{"formula": "amorphous SiO2 bearing 4.1 OH groups per square nanometer", "case": "Hf atom (in ClHHfO; bonded to O and Cl, and to 3 O of the surface) of the adsorbed product of the step (O)2HfCl2* + H2O → (O)2HfCl(OH)* + HCl (earlier: HfCl4 binds at O-H and loses Cl as HCl, then the grafted group loses Cl as HCl to another O-H), surface coverage 0.69 nm⁻²", "xc": "HSE06 ΔSCF on r²SCAN+rVV10 geometries", "remark": "not checked against measurements; one small patch, and a learned potential made the glass; the surface is metastable, as it has a lower form; the product may have lower forms; less sure for a transition metal in a compound", "Hf 4f7/2 CLS relative to Hf coordinated to 4 Cl in an isolated HfCl4 molecule [eV]": -1.18}